Computed values

When a Cl atom occupying an I lattice site in hexagonal TlBr2I [P6_3/mmc] (1 in 8) is calculated with DFT (LDA), the substitution energy E_sub is 0.08 eV.

When the (111) surface of L12 TaRh3 [Pm-3m] (17.8 Å film) is calculated with vdW-DF3-opt1, the work function Φ is 5.18 eV.

We ran optB88-vdW on a tetragonal Pd2CuIn(100) slab [I4/mmm] (8.1 Å film) and found that its DOS within ~0.2 eV of E_F is 0.420 states/eV per atom.

We ran HSEsol on a thin (101)-oriented layer of lanthanum oxybromide (about 14 Å thick, with Bi for the outermost La) and found that its ionization potential (IP) is 6.25 eV.

We ran DFT-PBEsol on a rhombohedral ordered Ta0.5Nb0.5C(11-20) slab [R3m] (6.2 Å film) and found that its DOS within ~0.2 eV of E_F is 0.398 states/eV per atom.

We ran DFT-PBEsol on the (11-20) surface of Hf2N2Se [P63/mmc] (3.6 Å film) and found that its surface energy σ is 1.41 J m-2.

We ran TASK on an Al atom occupying a Ge lattice site in a sheet of germanium monoselenide (11.1% Al) (remark: doubtful) and found that its net spin magnetization integrated over the cell is 0.500 Bohr magnetons and its largest on-site spin moment is 0.029 Bohr magnetons.

When a rutile-type tungsten dioxide(101) slab (7.1 Å film) is calculated with rev-vdW-DF2 (remark: doubtful: it includes the strain energy of another functional's geometry), the surface energy σ is 1.80 J m-2.

When an orthorhombic sodium iron trifluoride(001) slab [Pnma] (8.1 Å film) is calculated with HISS, the calculated energy band gap is 4.49 eV.

We ran PET-OMat-S (machine-learned potential) on trigonal SrMnTeO6 [P312] and found that its B_0 is 95 GPa.

When monoclinic MoWCoNi2Si4 [Cm] is calculated with hybrid DFT (HSE06), the formation enthalpy is 0.00 eV per atom.

We ran r2SCANh on monoclinic TaNb5P6 [C2] (remark: doubtful) and found that its calculated width of the largest electronic gap close to E_F is 0.285 eV and its calculated occupied-unoccupied gap is 0.285 eV.

When rhombohedral Pd2AuBi4 [R-3m] is calculated with DFT (r2SCAN), the V/N is 25.1 Å^3/atom.

We ran DFT (r2SCAN) on a S atom occupying a Sb lattice site in Th3P4-type Th3Sb4 (1 in 16) (remark: doubtful) and found that its substitution energy E_sub is -1.23 eV.

When Zn substituting for Ga in Ta2GaC MAX phase [P63/mmc] (1 in 8) is calculated with optB88-vdW (remark: doubtful: it includes the strain energy of another functional's geometry), the substitution energy E_sub is 0.34 eV.

When monoclinic Sr2MgPt2Sn3 [Cm] is calculated with vdW-DF3-opt1, the DOS within ~0.2 eV of E_F is 0.395 states/eV per atom.

When triclinic ordered BaSn0.75Si0.25Ge [P1] is calculated with DFT-PBEsol, the DOS within ~0.4 eV of E_F is 0.219 states/eV per atom and the enthalpy of mixing ΔH_mix from the P2/c end members BaSiGe and BaSnGe is 9.578 meV atom⁻¹.

When rhombohedral Mo3Co3Al2 [R32] is calculated with DFT (r2SCAN), the lattice parameter a is 6.957 angstrom and the lattice constant c is 7.577 angstrom.

When a Li atom occupying a Ga lattice site in hexagonal Mo2Ga2C [P6_3/mmc] (1 in 16) is calculated with DFT-PBEsol, the substitution energy E_sub is 1.03 eV.

When a monoclinic La6PS5(010) slab [C2/m] (6.2 Å film) is calculated with PET-MAD-S 1.6 (machine-learned potential), the surface energy σ is 1.10 J m-2.

We ran DFT (r2SCAN) on orthorhombic CaAuAl2 [Cmcm] and found that its DOS within ~0.4 eV of E_F is 0.299 states/eV per atom.

When 1T-hafnium diselenide [P-3m1] is calculated with r2SCAN+D3(BJ), the lattice parameter a is 3.751 angstrom and the lattice constant c is 6.209 angstrom. Experimentally, it has a = 3.75 Å (hexagonal).

We ran optPBE-vdW on a Cu atom occupying a Ni lattice site (13-fold site) in monoclinic Fe3Co4Pt3Ni2 [Pm] (1 in 6) (remark: doubtful: it includes the strain energy of another functional's geometry) and found that its substitution energy E_sub is 0.24 eV.

We ran DFT (r2SCAN) on the (110) surface of Hf2RuRh [P4/mmm] (9.1 Å film) and found that its DOS within ~0.2 eV of E_F is 0.426 states/eV per atom.

When the (010) surface of MgCd2Se3 [Imm2] (6.4 Å film) is calculated with HSE06+BSE, the binding energy of the lowest Q = 0 exciton is 0.791 eV and the spectral position of the lowest-energy bright exciton is 1.984 eV.

When a hexagonal BaAg2(11-20) slab [P6/mmm] (7.2 Å film) is calculated with hybrid DFT (HSE06), the work function Φ is 2.91 eV.

We ran PBEsol+D3(BJ) on triclinic As2OS2 [P1] and found that its calculated minimum direct energy gap is 1.252 eV.

When P substituting for N in a sheet of HfNAt (1 in 8) is calculated with r2SCAN+D3(BJ) (remark: doubtful), the ionization potential (IP) is 5.19 eV.

When rhombohedral LaAuO [R-3m] is calculated with DFT (r2SCAN), the V/N is 21.3 Å^3/atom.

When Nb substituting for W in Ta2W [C2/m] (1 in 12) is calculated with HSE12s, the DOS within ~0.4 eV of E_F is 0.847 states/eV per atom.

We ran HSE06+D3 on triclinic ordered In0.75Al0.25Se0.75S0.25 [P1] and found that its lattice parameter a is 3.904 angstrom, its b-axis lattice constant is 6.779 angstrom, its lattice constant c is 8.761 angstrom, its ρ_calc is 4.742 g/cc, its mean distance to the closest neighbouring atom is 2.511 angstrom and its average distance d_avg from Al to the 4 nearest atoms is 2.507 angstrom.

We ran DFT (r2SCAN) on a tetragonal Fe2NiAs(100) slab [I4/mmm] (3.5 Å film) and found that its DOS within ~0.2 eV of E_F is 0.546 states/eV per atom, its DOS spin polarization near E_F is -36.52 % and its largest on-site spin moment is 3.163 Bohr magnetons.